DFT results

## half-Heusler yttrium palladium bismuthide
the Wannier-Mott model (on r2SCAN's masses and permittivity) results
remark: by the Wannier-Mott model
calculated exciton binding energy included in the optical gap: 0.00 eV